Q: What does r2SCAN+rVV10 give for a surface W atom (bonded to 10 W, and to 5 C of the adsorbate; 0.3 Å above the adsorbate-free surface's top heavy atom) beside the adsorbed product of the step C5H5* → C5H4* + H* (earlier: Cp is adsorbed alone) on bare (110)-oriented tungsten surface (coverage 0.88 per nm²) (remark: the product may have lower forms)?
A: The shortest W–W bond length is 2.78 Å, the longest W-W bond distance is 3.32 Å, the distance from W to the nearest C atom of the adsorbate is 2.30 Å and the maximum bond length r_max(W–C_ads) is 2.37 Å.